Computed values

Formula	Symmetry	System	Theory	ΘD (elastic) [K]
AgAuCu4	Amm2	1 + 1 superlattice	EAM (force field)	188.7
AgNi	Cmmm, No. 65	-	EAM (force field)	258.5